DFT results

the reaction CHCC* → CH* + C2* on Ru(0001) by optB88-vdW//rev-vdW-DF2 (remark: the same calculation in rev-vdW-DF2 missed its lab check) → activation barrier from the adsorbed reactant 1.01 eV
loss of one H atom from adsorbed CH2 to the Mo(111) surface, leaving CH* and H* by optB88-vdW//rev-vdW-DF2 (remark: the same calculation in rev-vdW-DF2 missed its lab check) → activation barrier from the adsorbed reactant 0.41 eV